When In3Al2P4As in R3m is calculated with r2SCAN meta-GGA (remark: without LO-TO splitting), the highest zone-center phonon is 446 cm⁻¹.

We ran HSE06 hybrid DFT on Ga6P3SbAs2 in Cm and found that its mean distance from As to its 4 nearest neighbours is 2.462 Å and its mean distance from Sb to its 4 nearest neighbours is 2.572 Å.

When Sr2Ca4TeSe5 in C2/m is calculated with HSE06 hybrid DFT, the energy of mixing from SrCa2Te3 and SrCa2Se3 in the P-3m1 structure is 11.21 meV/atom.

We ran r2SCAN+D4 on Zn5Se2Te3 in I-4m2 (remark: doubtful: it includes the strain energy of another functional's geometry) and found that its formation energy is -0.64 eV per atom.

We ran HSE06 hybrid DFT on ZnMoN2 in P63mc and found that its computed band gap is 0.48 eV.

We ran r2SCAN meta-GGA on MgZr3Pt2CuAl2 in Amm2 and found that its formation energy is -0.80 eV per atom.

When TaNb2CN2 in Amm2 is calculated with PBEsol+DMFT, the largest lasting moment of a d shell in the paramagnet is 0.087 μB, the largest instantaneous moment of a d shell is 1.606 μB and the mass enhancement of the quasiparticles is 1.061.

When Ru2CO in R3m is calculated with DFT (PBEsol) (remark: doubtful: the cell is unstable against strain in DFT), the elastic constant C11 is 335.6 GPa, the elastic constant C12 is 279.4 GPa, the elastic constant C13 is 179.8 GPa, the elastic constant C33 is 237.4 GPa and the elastic constant C44 is -72.85 GPa.